Task: estimate the PBE0-D3(BJ)//ωB97X-D3(BJ) result for the gas-phase dissociative ionization e⁻ + IrH(PF3)4 → Ir(PF3)4 + H⁺ + 2 e⁻ (remark: not checked against measurements).
Answer: E_th (thermochemical, 0 K) 17.11 eV

Task: estimate the scalar-relativistic Hartree-Fock result for an isolated Ti⁰–Cd⁰ atom pair (lowest electronic state found, relative to the separate atoms) (remark: not checked against measurements).
Answer: E_int at R = 0.7 Å 578.1 eV, E_int at R = 0.8 Å 345.6 eV, E_int at R = 0.9 Å 217.7 eV, E_int at R = 1 Å 142.5 eV, E_int at R = 1.1 Å 95.70 eV and E_int at R = 1.2 Å 65.48 eV

Q: What does transition-state theory on r2SCAN+rVV10 give for the reaction [C5H4N]* + Ru(tmm)(CO)3 → [C5H4N]Ru(tmm)(CO)2* + CO (Ru(tmm)(CO)3 = tricarbonyl(trimethylenemethane)ruthenium) at a full inhibitor layer of pyridine (bound by pyridine → C5H4N* + ½ H2; 4.7 per nm²), less one molecule per cell, on clean Cu(111) surface (1.48 nm² cell, gas at 10 Pa) (remark: not checked against measurements; from a constrained structure, not a true saddle; the final products' energy is unknown; with estimated vibrations)?
A: The log10 of the site-normalized net reaction rate in s⁻¹ at 150 °C, with competing channels neglected is -32.2, the log10 of the site-normalized net reaction rate in s⁻¹ at 250 °C, with competing channels neglected is -26.2 and the log10 of the site-normalized net reaction rate in s⁻¹ at 350 °C, with competing channels neglected is -22.0.

Task: estimate the r2SCAN+rVV10 result for the reaction PH3(g) → PH2* + H* (dissociative adsorption) at two neighbouring atoms of a step's edge (bare C and bare C) on otherwise hydrogen-terminated 4H-SiC(0001) surface with steps one bilayer high (2.62 nm² cell) (remark: this method missed its lab check on barriers; a spin crossing wasn't calculated).
Answer: E_a from the adsorbed state 0.11 eV, transition state energy with respect to the isolated reactants -1.34 eV and reverse activation barrier E_a(rev) 2.07 eV

Task: estimate the RPBE + dilute-defect thermodynamics result for Si vacancy in HfSi2 (Cmcm) (site of multiplicity 4 and symmetry m2m, lowest such form found) (remark: the same calculation in r2SCAN missed its lab check on diffusion in compounds).
Answer: apparent activation energy of defect formation at 300 °C in the perfectly stoichiometric compound 0.57 eV, apparent defect formation energy at 300 °C, 0.2 at.% excess Hf 0.00 eV and apparent defect formation energy at 300 °C, 0.2 at.% excess Si 0.85 eV

Q: What does rev-vdW-DF2 give for CH3NCH adsorbed on Si-terminated Mo5Si3(110)?
A: The nearest-neighbour C_ads–Si_surf distance is 1.90 Å, the nearest-neighbour C_ads–Mo_surf distance is 2.28 Å, the nearest-neighbour N_ads–Mo_surf distance is 2.11 Å, the carbon–hydrogen bond length in the adsorbate is 1.10 Å and the longest C-N bond length in the adsorbate is 1.47 Å.

Q: What does r2SCAN+rVV10 give for tetragonal (P42/nmc) ZrO2 with Si on 6.25% of the cation sites (clamped to the polar phase's (001) plane at +2% biaxial strain, in its own lowest orientation, one quasi-random Zr30Si2O64 cell) (remark: the tetragonal cell is distorted, and is tetragonal only on average)?
A: The average Z*_Born(Si) is 3.93 e, the average Z*_Born(Zr) is 5.29 e and the average Z*_Born(O) is -2.60 e.

Task: estimate the rev-vdW-DF2 result for SiBr4 adsorbed on the clean NiAl(110) surface (coverage 1.08 per nm², intact) (remark: the same calculation in r2SCAN+rVV10 missed its lab check; at best metastable, as a reacted form is lower in r2SCAN+rVV10).
Answer: binding energy to the surface (negative if bound) -0.44 eV

Task: estimate the r2SCAN meta-GGA result for a pair made of a nitrogen-on-oxygen substitution and a sodium interstitial defect in quartz (SiO2) (P3221) (charge +1, C1 symmetry, atom: the defect's N, with 2 Si and 1 Na as neighbours).
Answer: ω_E (stiffest axis, all other atoms clamped) 921 cm^-1, middle principal Einstein frequency of the atom with the rest of the lattice held fixed 499 cm^-1 and single-atom vibrational frequency in the softest direction with all other atoms frozen 362 cm^-1

Task: estimate the r2SCAN-D4//PBE0-D3(BJ) result for the gas-phase reaction NiBr2 + SiH4 → NiHBr + SiH3Br (remark: not checked against measurements; the program warned about an electronic state).
Answer: ΔH_298K for the reaction 87.5 kJ/mol

Q: What does ωB97M-V//ωB97X-D3(BJ) give for gas-phase elimination of atomic chlorine from AsOCl⁺ yielding AsO⁺ (remark: not checked against measurements)?
A: The ΔE_diss(0 K) is 1.11 eV.

Task: estimate the DFT-LDA result for Hf0.5Zr0.5O2:Y,Ta (3.12 and 3.12 cat%, respectively) in the monoclinic P21/c phase (stress-free, one quasi-random Hf15Zr15YTaO64 cell) (remark: not checked against measurements).
Answer: average ion-clamped dielectric constant ε_∞ 5.15

Task: estimate the B2GP-PLYP-D3(BJ)//ωB97X-D3(BJ) result for the gas-phase dissociation ZnCpEt → ZnEt + Cp (remark: not checked against measurements).
Answer: bond dissociation energy at 0 K 3.06 eV

Task: estimate the HSE06-D3(BJ)//r2SCAN+rVV10 result for the reaction MoOF4 → MoOF3* + F* at a full inhibitor layer of acetylacetone (enol) (bound by Hacac + NH2* → C5H7O2* + NH3; 3.4 per nm²), less one molecule per cell, on amorphous Si3N4 with 4.3 NH2 and 4.3 NH per nm² (1.16 nm² cell) (remark: not checked against measurements; an unconfirmed saddle; its edge-sharing tetrahedra may be unusually reactive; one patch of a glass that a learned potential made; other bonds change too; the slab has a lower form).
Answer: TS energy relative to separated reactants 0.90 eV, activation barrier relative to the adsorbed state 2.04 eV and inhibitor-induced shift in transition-state energy (inhibited minus uninhibited surface, each at its best site) 1.31 eV

Q: What does r2SCAN meta-GGA give for an O atom (neighbours Ga at 1.86 Å (which has 4 O), In at 2.13 Å (5 O), In at 2.24 Å (5 O), In at 2.25 Å (5 O); 2.49 Å from the defect) at an O vacancy holding two H (charge 0; as two H on metals; the missing O was bonded to 2 In and 1 Ga; nearest metals Ga at 1.7 Å, In at 2.0 Å, In at 2.4 Å, Ga at 3.3 Å and Zn at 3.8 Å) in InGaZnO4 in a low-density amorphous state at 4.75 g/cm³ (remark: not checked against measurements; a learned potential made the glass; with the core hole its sign may differ)?
A: The O 1s binding energy shift in the initial-state approximation, relative to the O mean in the pristine film is 0.18 eV and the initial-state O 1s core-level binding energy shift relative to the same atom in the defect-free structure is -0.73 eV.

Task: estimate the r2SCAN meta-GGA result for a freestanding 0.73 nm (100) film of cubic RuSi (Pm-3m) (5 atomic layers, both faces Si-terminated) (remark: magnetic here, unlike the bulk, perhaps spuriously).
Answer: relaxed d_1,2 (top layer = 1) 1.454 Å, relaxed d_2,3 (top layer = 1) 1.467 Å and relaxed d_3,4 (top layer = 1) 1.467 Å

Task: estimate the optB88-vdW//r2SCAN+rVV10 result for HfI4 adsorbed on TiN(111) + 1 ML O (next-layer N sites) + 1/3 ML H (on O) (0.93 nm² cell) (remark: not checked against measurements).
Answer: molecular E_ads, negative for exothermic adsorption -1.47 eV

Q: What does PBE0-D3(BJ) give for gaseous WOCl4(PH3)?
A: The central-atom-to-ligand W-O distance is 1.671 Å, the central-atom-to-ligand W-Cl distance is 2.298 Å, the central-atom-to-ligand W-P distance is 2.862 Å, the IAO partial charge of the central W atom is 1.49 e and the Q_Bader of the central W is 2.67 e.

Task: estimate the RPBE//rev-vdW-DF2 result for the reaction Ru(acac)* + O* → Ru(CH3C(O)CHC(CH2)O)* + OH* on Ru(10-11) (acac: acetylacetonate) (remark: this method puts whole depositions too far uphill; close to its periodic image, so may depend on the cell's size).
Answer: reaction energy with each species adsorbed separately 0.19 eV

Task: estimate the r2SCAN + harmonic transition-state theory result for oxygen vacancy near the a-Al2O3/a-SiO2 interface (5.2 Å into the amorphous Al2O3 from interface 1, total charge +1, reaction: H in the O vacancy → the vacancy + H on a nearby anion) (remark: one path at one site in one model; the products have a lower arrangement; only H's modes are counted, with one too many at the saddle; no tunnelling; not checked against measurements).
Answer: reverse-rate isotope ratio, H over D, at T = 125 °C 1.3 and reverse-rate isotope ratio, H over D, at T = 400 °C 1.1

Q: What does r2SCAN+rVV10//rev-vdW-DF2 give for an adlayer of NO on Si-terminated CoSi2(111) (1.12 nm² cell) (remark: not checked against measurements; the surface itself rearranges; lies above a mixture of thinner and denser layers in rev-vdW-DF2)?
A: The average adsorption energy per adsorbate at a coverage of 3.6 nm⁻² (negative if bound) is -1.89 eV and the average adsorption energy per adsorbate at a coverage of 5.4 nm⁻² (negative if bound) is -1.88 eV.

Task: estimate the transition-state theory on optB88-vdW//r2SCAN+rVV10 result for the reaction HfCp2Cl2 → HfC10H10Cl* + Cl* (HfCp2Cl2 = dichlorobis(cyclopentadienyl)hafnium) on a-Ta2O5 with a surface OH coverage of 4.7 per nm² (1.27 nm² cell, gas at 10 Pa) (remark: r2SCAN+rVV10 missed its lab check on sticking probabilities; one patch of a glass that a learned potential made; the slab has a lower form; with estimated vibrations).
Answer: log10 of the rate constant from the adsorbed state in s⁻¹ at 250 °C 5.2

Task: estimate the r2SCAN+rVV10 on rescaled rev-vdW-DF2 geometries result for Ni_Si in NiSi2(111) (Si termination, depth 3.0 Å) (remark: the same calculation in rev-vdW-DF2 missed its lab check on pure metals).
Answer: energy change on replacing one Si with Ni (solid Si and ferromagnetic solid Ni reservoirs) -0.12 eV and segregation energy E_seg with respect to the same type of site at a depth of 4.6 Å (negative if this site is favoured) 0.22 eV

Task: estimate the HSE06 ΔSCF on r2SCAN geometries result for a pair made of a vacant silicon site and a hydrogen interstitial defect in zincblende SiGe (F-43m) (an ordered alloy, charge +1, atom: Ge with 1 H at 1.54 Å and 3 Si at 2.39 Å, 1.5 Å from the defect) (remark: such values missed their lab check; one k-point can split like atoms by about 0.3 eV).
Answer: Ge 2p core-level binding energy shift from the defect-free crystal 0.07 eV